Simulation summary

At the HSE06 on r2SCAN geometries level, an O atom (bonded to 1 In, 1 Ga and 2 Zn at 1.91 to 2.20 Å) in a-In–Ga–Zn–O with cation ratio In:Ga:Zn = 1:3:2 (defect-free, quenched sample 7) (remark: such values missed their lab check; a learned potential made the glass) shows an electric quadrupole coupling constant C_Q of the O-17 nucleus of -3.14 MHz.

At the r²SCAN level, an O atom (bonded to 2 In and 2 Zn at 1.96 to 2.15 Å) in amorphous InGaZnO4 of low density (5.53 g/cm³) (defect-free, quenched sample 6) (remark: such values missed their lab check; a learned potential made the glass; the sign means little, as η is near 1) shows an electric quadrupole coupling constant C_Q of the O-17 nucleus of -2.58 MHz and a quadrupolar asymmetry parameter ηQ of 0.99.